First-principles data

compound, symmetry, method, states at the Fermi level [per eV per atom]
Ca4Ni3C4N, C2/m, DFT-r2SCAN, 0.30
Sr2AgIn7, P-4m2, DFT-r2SCAN, 0.25
Sc4RhPt5, C2/m, DFT-r2SCAN, 0.38
Zr4C2PS, P-6m2, DFT-r2SCAN, 0.38